DFT results

HSE06 on r2SCAN geometries predicts that 4H-SiC (P63mc) with Se on 1.56% of the C sites (7.6×10²⁰ cm⁻³) (periodic array of neutral dopants, site beside 4 Si (hexagonal), at the undoped r2SCAN lattice, site symmetry m, no spin-orbit coupling) (remark: not checked against measurements) has a computed undoped host band gap of 3.136 eV. HSE06 predicts that interstitial O near the Si4O5N2/Si(001) interface (0.1 Å deep in the amorphous Si4O5N2 measured from interface #1, number of Si bonds 2 for charge 0 e and 2 for charge -2 e) (remark: one site in one model; its rebonding leaves an atom further out short of a bond) has a spin-only total magnetic moment of the supercell, charge state -2 of 0.00 μ_B, a minimum bond length at the O atom (O–Si bond), charge state -2 of 1.660 Å and an IAO charge on the oxygen atom (q = -2) of -0.93 e. LAK ΔSCF on r2SCAN geometries predicts that a Ga atom (with a share of the trapped electrons; neighbours O at 1.88, 1.89 and 1.93 Å; nearest metal Ga at 2.56 Å; 1.48 Å from the defect) at an O vacancy with one H 2.8 Å away (charge -1; as H on metal; the missing O was bonded to 2 Ga and 2 Zn; the metals nearest to the vacant site are Ga at 1.5 Å, Ga at 1.6 Å, Zn at 2.5 Å, Zn at 2.8 Å and Ga at 3.6 Å) in a-InGaZnO4 (low density, 5.24 g/cc) (remark: not checked against measurements; a learned potential made the glass; metals trap two of the electrons, and in HSE06 such forms are almost never as stable as charge +1; without the cell's charged background, about 0.2 eV higher per unit of positive charge) has a Ga 2p binding energy relative to the average for gallium in the defect-free film of -0.49 eV. ωB97X-D3(BJ) predicts that the gas-phase reaction of ReCl5 with (CH3)2NNH2 to form Re(CH3N(CH3)NH)Cl4 by proton transfer and HCl elimination has a length of the newly formed Re–N bond in the first product of 1.96 Å, a MBO of the newly formed Re–N bond in product 1 of 1.51, a q_Hirshfeld(Re) in product 1 of 0.46 e, a length of the new hydrogen–chlorine bond in the second reaction product of 1.28 Å and a Mayer bond order of the new H-Cl bond in the second product of 0.99. r2SCAN predicts that Ce_Sr in tausonite (strontium titanate) has a shortest Ce–O separation, defect charge +2 of 2.38 Å, a Ce displacement from the ideal lattice site, charge state +2 of 0.17 Å, a shortest Ce–O separation, defect charge +1 of 2.52 Å and a Ce displacement from the ideal lattice site, charge state +1 of 0.02 Å. DD-PBE0 on HSE06 geometries predicts that the Zn_Al–Ga_Al complex in aluminum nitride (charge 0, spin 1/2, about Cs symmetry, nucleus: Ga with 4 N at 1.94 to 1.95 Å, part of the defect, 4.9 Å from the atom with the most spin) has a ⁶⁹Ga quadrupolar coupling constant C_Q of 4.00 MHz and a N↑ − N↓ in the atom's Voronoi cell of 0.003 electrons. r2SCAN+rVV10 gives the reaction Si-H* + TaCl5 → Si-Cl* + TaHCl4 (ligand's swap with surface hydrogen) on H:Si(100)-2×1 with both atoms of every dimer singly terminated (1.18 nm² surface cell) a ZPE(TS) − ZPE(adsorbed reactants) of -0.02 eV, a zero-point energy of the transition state relative to that of the isolated reactants of -0.01 eV, a ZPE correction to the pre-reaction adsorption energy of 0.01 eV and a vibrational zero-point energy of the separated products relative to the separated reactants of 0.00 eV. HISS gives vanadium on the Al site in aluminum arsenide (total magnetization (μB): 2 for q = 0, 3 for q = -1) (remark: such values missed their lab check) a Franck–Condon energy E_FC in final charge state 0, from the ground-state geometry of initial charge state -1 of 0.24 eV, a Huang–Rhys factor in charge state 0, starting from the geometry of charge state -1 of 12, an effective phonon energy at charge 0, 0/-1 configuration coordinate of 19 meV, a Franck–Condon energy E_FC in final charge state -1, from the ground-state geometry of initial charge state 0 of 0.23 eV, a Huang–Rhys factor in charge state -1, starting from the geometry of charge state 0 of 11 and an effective phonon energy at charge -1, 0/-1 configuration coordinate of 19 meV. DD-PBE0 on HSE06 geometries gives the Si_Al–La_Al complex in α-alumina (charge 0, spin 1/2, about C1 symmetry, nucleus: Si with 3 O at 1.69 to 1.72 Å, part of the defect and with the most spin) (remark: this charge is never the stable one) a N↑ − N↓ in the atom's Voronoi cell of 0.511 electrons. LAK on r2SCAN geometries gives an In atom (bonded to 5 O; 3.07 Å from the defect) at interstitial H (charge +1; as a hydroxyl; nearest metals In at 2.6 Å, In at 2.6 Å, Zn at 2.7 Å, Zn at 2.7 Å and In at 3.0 Å) in amorphous In-Ga-Zn oxide (In:Ga:Zn = 5:1:6) (remark: such values missed their lab check, which had only other elements; a learned potential made the glass) a ¹¹⁵In quadrupolar coupling constant C_Q of 262 MHz. r2SCAN predicts that an unsupported 1.17-nm-thick nanosheet with (112) faces, made of HfAl3 (I4/mmm) (TiAl3-type structure, 5-atomic-layer film) (remark: this method missed its lab check on elements' work functions) has a work function Φ of 4.05 eV. DD-r2SCAN + one-dimensional multiphonon theory with HSE06 coupling predicts that Sb on Zr's site in monoclinic ZrO2 (P21/c) (net spin 1 μB at charge 0 and 0 μB at charge -1) (remark: one charge is never the lowest (negative U); such values missed their lab check badly, and real capture can be far faster) has an electron capture cross-section σ_n at room temperature via direct multiphonon emission, defect charge q = 0 before capture of 1e-19 cm². LAK on r2SCAN geometries predicts that an O atom (bonded to 1 Ga and 2 Zn; 3.71 Å from the defect) at interstitial H (charge +1; as a hydroxyl; nearest metals Ga at 2.3 Å, Zn at 2.5 Å, Zn at 2.5 Å, Ga at 2.9 Å and Ga at 3.1 Å) in amorphous GaZnO_x (Ga/Zn = 2/1) (remark: such values missed their lab check; a learned potential made the glass) has a C_Q(¹⁷O) of 4.14 MHz. LC-ωPBE-D3(BJ)/SMD//B3LYP-D4 gives Si-Si bond cleavage in Si(NH2)3-SiH3 by OH⁻ in aqueous solution (Si-rich SiN_x cluster model) (associative pathway, 3 additional explicit waters, etchant concentration 1 mol/L) (remark: this method missed its lab check; the change with temperature is unreliable) a decadic logarithm of the Eyring–Polanyi rate per bond in s⁻¹ at 80 °C with etchant at 1 mol dm⁻³ of 1.4. HSE06 ΔSCF gives an O atom (bonded to 1 H at 0.99 Å, 1 Al at 1.99 Å, 1 Zn at 2.07 Å and 1 In at 2.39 Å; bonded to the added H; 0.7 Å into the amorphous In3GaZn2O8 from the interface) at an In vacancy with added 2 H (charge +1; 1.5 Å into the amorphous In3GaZn2O8 from the interface) in a stack of amorphous Al2O3 on amorphous In3GaZn2O8 (remark: atoms' shifts narrowly missed their lab check; one small model of the interface; includes a wider rearrangement of the stack) an O 1s core-level shift relative to the same atom in the defect-free structure of 1.80 eV. r2SCAN+rVV10 gives initially bare Ag(111), after adsorbing 10.4 F per nm² (0.86 nm² cell) (remark: a rebuilt layer, which a real surface needn't reach; from a provisional projection) a F-Ag ICOHP (avg.), added F attached to 3 Ag of -0.86 eV and an ICOBI bond index of the F–Ag bonds, averaged over added F with Ag coordination number 3 of 0.12.